First-principles data

With r2SCAN, we obtain for cubic NiAl (nickel monoaluminide) in Pm-3m, #221 (uniaxial tension along [100] superimposed on a constant hydrostatic pressure of 8 GPa, other stress components relaxed, stress and strain relative to the hydrostatic state) (remark: past the first instability in r2SCAN) an interatomic distance for the most elongated Ni–Ni neighbor pair under 40% tensile strain of 3.950 Å, an interatomic distance for the most elongated Ni–Ni neighbor pair under 42.5% tensile strain of 4.021 Å, an interatomic distance for the most elongated Ni–Ni neighbor pair under 45% tensile strain of 4.091 Å, an interatomic distance for the most elongated Ni–Ni neighbor pair under 47.5% tensile strain of 4.162 Å, an interatomic distance for the most elongated Ni–Ni neighbor pair under 50% tensile strain of 4.232 Å and an interatomic distance for the most elongated Ni–Ni neighbor pair under 52.5% tensile strain of 4.303 Å.